We ran DD-PBE0 on HSE06 geometries on the vacancy-vacancy pair (V_O–V_Al) in theta-aluminum(III) oxide (charge 0, spin 1/2, on the Al site with 4 O at a mean 1.77 Å and the O site with 3 Al at a mean 1.83 Å, about Cs symmetry, nucleus: Al with 6 O at 1.88 to 1.96 Å, part of the defect, 3.6 Å from the atom with the most spin) (remark: the isotropic part lacks core polarization) and found that its isotropic ²⁷Al hyperfine coupling a is -0.44 MHz and its axial ²⁷Al hyperfine coupling b (A∥ = a + 2b) is 0.43 MHz.